V<sub>2</sub>SbTe (Pmm2) (double counting: fixed, kelvin: 600) was studied in PBEsol+DMFT at 600 K with a fixed double counting, paramagnetic, where its computed paramagnetic-phase band gap from dynamical mean-field theory equals 0.0 eV, its largest long-time local moment (z component, paramagnetic DMFT) equals 2.1 Bohr magnetons and its largest unscreened (instantaneous) local moment along one axis within DMFT equals 2.68 Bohr magnetons.